According to r2SCAN+rVV10, K2ZrBr4Cl2 in C2/m has an electron effective mass for density of states calculations of 4.8 m_0, an effective density of states for electrons at room temperature of 2.6e+20 per cm³, an energy separation between the two lowest conduction bands of 0.11 eV, a hole effective mass mp* of 1.4 m_0, a hole DOS effective mass of 3.0 m_0 and an effective DOS Nv (T = 300 K) of 1.3e+20 per cm³.
At the DFT-r2SCAN level, Sc6CoSb2 in P-62m shows an average cobalt spin moment with its induced spin polarisation included of 3.31 μB.
At the r2SCAN+U+rVV10 level, NaTl2VBr6 in R-3 shows a conduction-band effective mass parallel to the ab plane of 5.2 m_0 and a me* along c of 2.5 m_0.
According to r2SCAN+SOC, Na2TiO3 in C2/c has a spin splitting of the valence band of 0.00 meV, a valence-band spin-splitting strength αv of 0.00 eV Å, a spin-splitting energy ΔE (CB) of 0.00 meV and a linear spin-splitting coefficient of the conduction band of 0.00 eV Å.